formula  symmetry  system  method  remark  result
hexagonal LiMg2RuH7 (10-10) surface  P63/mmc, no. 194  top layer Mg2H3, then 4 H, from the bulk band edges  r2SCAN  -  CBM depth below vacuum 1.80 eV
TaRhGe  Pnma  (210) surface, ending in Ge over Ta  r2SCAN  -  work function 4.63 eV
monoclinic ordered AgGaTe0.5S1.5  C2, no. 5  tellurium vacancy defect (Vac_{Te}), under the most favorable growth conditions for the defect  r²SCAN with HSE06 band edges  -  formation energy in the +2 charge state with the Fermi level at the valence band maximum 0.45 eV; formation energy in the +1 charge state with the Fermi level at the valence band maximum 1.78 eV; formation energy in the 0 charge state with the Fermi level at the valence band maximum 1.97 eV; formation energy in the -1 charge state with the Fermi level at the valence band maximum 3.20 eV; formation energy in the -2 charge state with the Fermi level at the valence band maximum 4.86 eV
Ca4Si2O7F2  P21/c  N on O's site, site 4e at 0.44 0.23 0.62  r²SCAN with HSE06 band edges  further charges may be stable  free-to-bound emission linewidth at 300 K (electron capture in charge state 0) 0.82 eV
monoclinic ordered La3GeTe1.5Se0.5 (001) surface  C2/m, no. 12  top layer half a layer of Se, then La  r²SCAN+rVV10  -  γ_surf 1.04 J/m^2
orthorhombic Ti3SnC (021) surface  Cmcm, no. 63  top layer Ti, then Ti and, on the other side, top layer Sn, then Ti  r2SCAN  -  surface energy γ̄ (mean of top and bottom surfaces) 2.04 J/m^2; isotropic part of the mean tensile surface stress 1.1 N/m
c-zirconium(IV) nitride  I-43d, no. 220  zirconium vacancy defect (Vac_{Zr})  HSE06  -  charge-state transition level (+2/−4) referenced to the VBM 0.49 eV; charge-state transition level (+2/−4) under the CBM 1.07 eV
orthorhombic Mg2SnS4  Pnma, no. 62  electron self-trapping  r2SCAN  -  polaron stabilization energy 0.33 eV; level depth from the CBM (E_CBM − E) 1.14 eV; distortion energy E_dist 0.81 eV; hopping activation energy E_a 0.24 eV
Si (silicon)  -  tin–oxygen defect pair (Sn_{Si}–O_{i})  HSE06  -  net magnetic moment of the defect with charge 0 0 μ_B
Ta4AlC3 MAX phase  -  neutral tantalum vacancy defect (Vac_{Ta}), 4e site (0, 0, 0.16), under Ta-rich conditions  r2SCAN  -  unrelaxed defect formation energy 3.19 eV; Δμ_tot 0.0 μ_B
Ni2Ga3  P-3m1  neutral Ni vacancy, Ni-rich  r2SCAN  -  formation enthalpy 1.22 eV
3R β-copper(I) thiocyanate  R3m, no. 160  nitrogen-on-sulfur antisite defect (N_{S})  r²SCAN with HSE06 band edges  -  unpaired electron count at charge 0 1; unpaired electron count at charge -1 0.00
monoclinic Ba6Sc2Al4O15  P2/c, no. 13  barium vacancy defect (Vac_{Ba}), Wyckoff position 4g (0.03, 0.25, 0.59)  DD-RSH-CAM  -  charge-state transition level (0/−1) referenced to the VBM 2.38 eV; charge-state transition level (0/−1) under the CBM 4.53 eV; charge-state transition level (−1/−2) referenced to the VBM 2.41 eV; charge-state transition level (−1/−2) under the CBM 4.50 eV
SrO2  C2/c  interstitial H  r²SCAN with HSE06 band edges  -  charge-state transition level (0/−1) referenced to the VBM 1.70 eV; charge-state transition level (0/−1) under the CBM 3.48 eV
rhombohedral MgSb2Te4  R-3m, no. 166  -  r²SCAN+rVV10  -  single-layer electron affinity 3.93 eV; layer height h from lowest to highest nucleus 10.71 Å; lattice strain on going from bulk to free-standing monolayer -0.3 %; interlayer spacing in the crystal 13.75 Å; shortest interlayer contact 3.94 Å
rhombohedral DyOF (dysprosium oxyfluoride)  R-3m, no. 166  carbon atom occupying an oxygen lattice site (C_{O}), under the most favorable growth conditions for the defect  r²SCAN with HSE06 band edges  further charges may be stable  formation energy for E_F in the middle of the band gap 4.02 eV